Task: estimate the r2SCAN+rVV10 result for Ir(111) on Sc2O3(110) (bixbyite structure) (remark: this method failed a lab check: a work of adhesion's change between two substrates).
Answer: ideal work of separation 1.54 J/m^2, min(W_sep, 2γ_metal) 1.54 J/m^2 and wetting angle θ 118 degrees

Q: What does r2SCAN+rVV10 give for the As(0001) [R-3m]/Cr(111) [Im-3m] interface?
A: The ideal work of separation is 2.81 J/m^2, the minimum interfacial distance is 2.44 Å and the contact potential Vc is 0.49 eV.